Formula; Space group; Case; Functional; Remark; Result
Rh2BaB2; I4/mmm, tetragonal; -; PBEsol+DMFT; -; "maximum long-time d-shell magnetic moment in the paramagnetic phase 0.000 μB; largest instantaneous d-shell magnetic moment 1.217 μB; quasiparticle mass enhancement 1.031"
MnCo3Ni6; P21/m; -; HSE06; doubtful: the run may have ended in a false, metastable or unconverged electronic or spin state; "electronic density of states near the Fermi level (within about 0.4 eV) 0.316 states/eV per atom; spin polarization around the Fermi energy -35.85 %"
Tl2RbF7 (100); Cmmm, orthorhombic; 10.3 Å film; N12; -; E_vac − E_CBM 6.21 eV
Zn2OS (110); I-42d, tetragonal; 8.7 Å film; HSE12; -; ionization energy 6.87 eV
R-Nb2O5 (010); C2/m, monoclinic; 5.7 Å film; r2SCAN; -; surface energy γ 0.75 J/m²
Pt6Ca3B2Si; C2/m, monoclinic; neutral Ca monovacancy (V(Ca)) (16-fold site), 36-atom cell, from the pure elements; HSE06; doubtful: it includes the strain energy of another functional's geometry; formation enthalpy 2.01 eV
Sn2Fe2Ag4Se7S; Pm, monoclinic; -; HSE06; not the ground state; total magnetic moment per atom 0.50 Bohr magnetons per atom
CuY5Te4 (110); I4/m, tetragonal; 20.1 Å film; vdW-DF3-opt1; doubtful: it includes the strain energy of another functional's geometry; surface energy γ 0.73 J/m²
VTlCs2Se4; I-42m, tetragonal; -; r2SCAN+D3(BJ); -; cell volume per atom 34.9 Å3/atom
ZrAgAl; Cmcm; -; HISS; -; calculated band gap Eg 0.00 eV
Li2TeCl6; P-31m, trigonal; -; r2SCAN+D3(BJ); -; cell volume per atom 23.1 Å3/atom
ordered GeS0.5Te0.5 (11-20); R3m, rhombohedral; 8.0 Å film; optB86b-vdW; -; ionization energy 4.93 eV